Compound; Space group; System; experiment; Theory; Remark; Result
Sn2GeSi; Pmm2; -1% biaxial strain in the (001) plane; -; PET-OMat-S (machine-learned potential); -; wavenumber of the lowest-lying optical phonon at the Brillouin zone centre (negative if imaginary) 57.13 cm^-1
tausonite (STO); -; (001)-plane biaxial strain: +0.5%; unstrained SrTiO3 (Pm-3m): electronic permittivity 6.2 (square of refractive index); DFT (PBE); -; "wavenumber of the lowest-lying optical phonon at the Brillouin zone centre (negative if imaginary) -162.3 cm^-1; mean high-frequency relative permittivity 6.370"
orthorhombic ordered Sn0.25Ge0.125Si0.625; Cmm2; -; -; MACE-MPA-0 (machine-learned potential); -; wavenumber of the lowest-lying optical phonon at the Brillouin zone centre (negative if imaginary) 71.51 cm^-1
delta-HAlO2; Pmn2_1; at a pressure of 10 GPa; HAlO2 (boehmite, Cmcm) at ambient pressure: refractive index 1.66 (at 589 nm, average over directions); DFT (PBE); -; "wavenumber of the lowest-lying optical phonon at the Brillouin zone centre (negative if imaginary) 282.9 cm^-1; mean high-frequency relative permittivity 3.181; long-wavelength refractive index n_∞ averaged over polarisation directions 1.784"
orthorhombic PbGe7; Pmm2; -; -; DFT (PBE); -; wavenumber of the lowest-lying optical phonon at the Brillouin zone centre (negative if imaginary) 40.00 cm^-1
Mo2Te3S; -; sheet, +2.4% biaxial strain in its plane; -; Stillinger-Weber (force field); -; wavenumber of the lowest-lying optical phonon at the Brillouin zone centre (negative if imaginary) 91.85 cm^-1
cubic Ca2OsH6; Fm-3m; -; -; DFT (PBEsol); -; "wavenumber of the lowest-lying optical phonon at the Brillouin zone centre (negative if imaginary) 172.7 cm^-1; mean high-frequency relative permittivity 4.748"
trigonal Cs2HfZrBr6; P-3m1; -; -; PET-OMat-S (machine-learned potential); -; wavenumber of the lowest-lying optical phonon at the Brillouin zone centre (negative if imaginary) -39.00 cm^-1
orthorhombic MgZnSnO4; Imma; -; -; SevenNet-0 (machine-learned potential); -; wavenumber of the lowest-lying optical phonon at the Brillouin zone centre (negative if imaginary) 71.40 cm^-1
ordered Hf0.5Zr0.5Se2; -; two-dimensional (2D) nanosheet, isotropic in-plane strain of +1%; -; PET-MAD-S 1.6 (machine-learned potential); -; wavenumber of the lowest-lying optical phonon at the Brillouin zone centre (negative if imaginary) 54.19 cm^-1
tetragonal Ga3AsSb2; I-4m2; at the lattice parameters of In3AsSb2; -; MACE-MPA-0 (machine-learned potential); -; wavenumber of the lowest-lying optical phonon at the Brillouin zone centre (negative if imaginary) 61.36 cm^-1
LiPdSn2; Fm-3m; on the lattice of LiPdGa2; -; DFT (PBEsol); -; wavenumber of the lowest-lying optical phonon at the Brillouin zone centre (negative if imaginary) 176.0 cm^-1
trigonal LuYO3; P3m1; at the lattice parameters of LaYO3; -; DFT-LDA; -; "wavenumber of the lowest-lying optical phonon at the Brillouin zone centre (negative if imaginary) 88.69 cm^-1; mean high-frequency relative permittivity 4.419; long-wavelength refractive index n_∞ averaged over polarisation directions 2.102; signed birefringence (n_ε − n_ω) -0.014"
trigonal BaGa2H2; P-3m1; -; -; r2SCAN meta-GGA; -; wavenumber of the lowest-lying optical phonon at the Brillouin zone centre (negative if imaginary) 96.87 cm^-1
rhombohedral BaSn3O6; R3m; -; -; MACE-MPA-0 (machine-learned potential); -; wavenumber of the lowest-lying optical phonon at the Brillouin zone centre (negative if imaginary) -155.6 cm^-1
tetragonal aluminum tantalate (AlTaO4); I4_1md; -; -; DFT (PBEsol); -; "wavenumber of the lowest-lying optical phonon at the Brillouin zone centre (negative if imaginary) 98.23 cm^-1; mean high-frequency relative permittivity 4.745; long-wavelength refractive index n_∞ averaged over polarisation directions 2.178; signed birefringence (n_ε − n_ω) 0.027"
rhombohedral ordered Mg0.5Zn0.5O; R-3m; (0001) biaxial strain, ε_∥ = +2.4%, ε_⊥ = 0; -; DFT (PBEsol); -; wavenumber of the lowest-lying optical phonon at the Brillouin zone centre (negative if imaginary) 142.9 cm^-1
tetragonal zirconium dioxide; -; -; -; DFT (PBEsol); doubtful: two programs disagree under PBEsol; wavenumber of the lowest-lying optical phonon at the Brillouin zone centre (negative if imaginary) 114.7 cm^-1
fluorite-type Al2Cu; Fm-3m; (001)-plane biaxial strain: +3%; -; PET-OMat-S (machine-learned potential); -; wavenumber of the lowest-lying optical phonon at the Brillouin zone centre (negative if imaginary) 235.9 cm^-1
rhombohedral SrFe2HfO6; R32; -; -; PET-OMat-S (machine-learned potential); not the ground state; wavenumber of the lowest-lying optical phonon at the Brillouin zone centre (negative if imaginary) -229.1 cm^-1
trigonal Bi2SbS3; P3m1; -; -; DFT-LDA; -; wavenumber of the lowest-lying optical phonon at the Brillouin zone centre (negative if imaginary) 22.24 cm^-1
tetragonal BaPtSi3; I4mm; uniaxial strain ∥ [001]: -1.5%; -; DFT (PBEsol); -; wavenumber of the lowest-lying optical phonon at the Brillouin zone centre (negative if imaginary) 118.1 cm^-1
trigonal ordered In0.5Ga0.5As; P3m1; -; -; PET-OMAD-S (machine-learned potential); -; wavenumber of the lowest-lying optical phonon at the Brillouin zone centre (negative if imaginary) 35.06 cm^-1
orthorhombic silver metagermanate (Ag2GeO3); Cmc2_1; -; -; MACE-MPA-0 (machine-learned potential); -; wavenumber of the lowest-lying optical phonon at the Brillouin zone centre (negative if imaginary) 20.38 cm^-1